{"formula": "Ta₅Re₃", "sg": "P4/mmm", "xc": "HISS", "DOS near E_F (about ±0.2 eV) [states/eV per atom]": 0.194}
{"formula": "Li₂ZnBr₂I₂", "sg": "P1", "case": "-1% uniaxial deformation along [010]", "xc": "r2SCAN meta-GGA", "atomic volume [Å³/atom]": 31.2}